rhombohedral SbBPAs (space group R3m) / MACE-MPA-0 (machine-learned potential) / volume per atom 20 Å³ per atom